First-principles data

| compound | symmetry | case | functional | frequency at 50% cumulative lattice thermal conductivity [cm^-1] | frequency at 90% cumulative lattice thermal conductivity [cm^-1] |
|---|---|---|---|---|---|
| GaNi₂Se₂S | Cc | 300 K | r2SCAN | 43 | 102 |
| Ag2AlBS4 | I-4 | at 300 K | r2SCAN | 47 | 267 |